First-principles data

[HSE06] SnSiC2 in P3m1: computed widest band gap in the vicinity of the Fermi level = 1.598 eV, computed E_LUMO − E_HOMO = 1.598 eV
[PBEsol] Mg2SnSiN4 in I-4, In_{Si} defect, under +3% of biaxial strain in the (001) plane, 1 in 4: net magnetic moment of the simulation cell (spin only) = 0.999 Bohr magnetons, largest atomic spin magnetic moment = 0.097 Bohr magnetons
[LDA] PdNiSi2 in P2_1/m: mean density of states in a window of roughly ±0.2 eV centred on E_F = 0.310 states/eV per atom
[PBE] In2AlSb3 in I-4m2, neutral Va_{Al} defect, 30-atom cell: computed E_LUMO − E_HOMO = 0.000 eV